DFT results

With HSE06@PBE, we obtain for a sheet of MoSeTe (P-3m1) (4 layers) an ionization energy of 4.99 eV. Calculations on the (010) AlGaIn2Sb4 surface (Cm, monoclinic) (thickness t = 4.5 Å) with r²SCAN+D3(BJ) yield a calculated band gap of 1.38 eV. Calculations on the (100) surface of PdAu3 (I4/mmm) (8.1 Å film) with WC yield a density of states within about 0.2 eV of the Fermi level of 0.337 states/eV per atom. Calculations on Al4CuRu (P4/mmm, tetragonal) with PBEsol yield a formation energy of -0.22 eV per atom.